DFT results

Within PBEsol with spin–orbit coupling + Landauer transport, H at the Σ3 (111)[1-10] symmetric tilt grain boundary in bcc W (interstitial, 1.44 solute atoms per nm²) (remark: the same calculation in r2SCAN missed its lab check on pure metals' clean boundaries; may not be converged) is found to have a change in specific resistance relative to the clean grain boundary of 0.020 fΩ m², an AR of 1.47 fΩ m², a mean electron reflectivity of 53.8 % and a Landauer conductance per unit area of 0.3660 ×10¹⁵ S/m².